Simulation summary

[r2SCAN meta-GGA] LiBaLaMoO₆(101̄1) (R3): surface energy = 0.74 J/m2
[r²SCAN+rVV10] CuBS2 (Pna21), (010) surface, another cut: surface energy = 0.54 J/m2
[r2SCAN meta-GGA] La₃CuO(010) (Cmcm): surface energy = 0.64 J/m2
[r2SCAN meta-GGA] Zn₂SiO₅(010) (Imm2): surface energy = 1.00 J/m2
[r2SCAN meta-GGA] ordered Mg₀.₂₅Zn₀.₇₅O(211) (P4̄3m): surface energy = 1.62 J/m2
[r2SCAN meta-GGA] Mg₄ZrS₅(101̄3) (P6₃/mmc) (remark: may be polar): surface energy = 1.08 J/m2
[r2SCAN meta-GGA] LuNiGe(100) (Pnma), spin-paired calculation: surface energy = 1.75 J/m2
[r2SCAN meta-GGA] Er2Pt9Ga3 (C2/c), (11-2) surface: surface energy = 1.69 J/m2
[r2SCAN meta-GGA] Ta₁₄NbSn(010) (Cmmm): surface energy = 2.43 J/m2
[r2SCAN meta-GGA] Hf₄Nb₆InSn₄C₈(001) (P2/m): surface energy = 0.30 J/m2
[r²SCAN+rVV10] Ba₃Cu(PF₆)₈(102) (Amm2): surface energy = 0.14 J/m2
[r2SCAN meta-GGA] Ca₅Au₂Tl₄(110) (Pbam): surface energy = 0.77 J/m2
[r2SCAN meta-GGA] RhPdBi₆(100) (Pmmn): surface energy = 0.54 J/m2
[r2SCAN meta-GGA] YAl₃C₃(101̄0) (P6₃/mmc): surface energy = 1.79 J/m2
[r2SCAN meta-GGA] Y₃AlN(210) (Pm3̄m): surface energy = 1.53 J/m2
[r²SCAN+rVV10] Y2BeTe4 (Pnma), (101) surface: surface energy = 0.47 J/m2
[r²SCAN+rVV10] Ca2SeS (P3m1), (01-16) surface, another cut (remark: may be polar): surface energy = 0.89 J/m2
[r2SCAN meta-GGA] SrNiIn₄(150) (Cmcm), spin-paired calculation: surface energy = 0.78 J/m2
[r²SCAN+rVV10] Li₄CuGa₂SbS₈(120) (Pc): surface energy = 0.46 J/m2
[r2SCAN meta-GGA] SrHgCd2GeS6 (Cc), (11-1) surface: surface energy = 0.39 J/m2
[r²SCAN+rVV10] Tl₂HfO₃(101̄) (P2₁): surface energy = 0.47 J/m2
[r2SCAN meta-GGA] LiTaTeO6 (P42nm), (110) surface: surface energy = 1.09 J/m2
[r²SCAN+rVV10] Sb₈Te(101̄) (C2/m): surface energy = 0.28 J/m2
[r2SCAN meta-GGA] Li3Ga2N3 (P63mc), (10-10) surface: surface energy = 1.01 J/m2